First-principles data

At the LDA on r2SCAN+rVV10 geometries level, a shorted metal-ferroelectric-metal structure of Pca2_1 Hf₀.₅Zr₀.₅O₂(001) with W(110) as top and bottom electrodes (8 cation planes thick, ordered alloy, bcc W strained to fit the film, abrupt single-domain model, polarization counted from cubic fluorite, with Zr in place of all the outermost cations at its top interface, polarized toward the top interface) (remark: not checked against measurements) shows a normal component of the electric field within the film (negative if directed against the polarisation) of 2.8 MV/cm.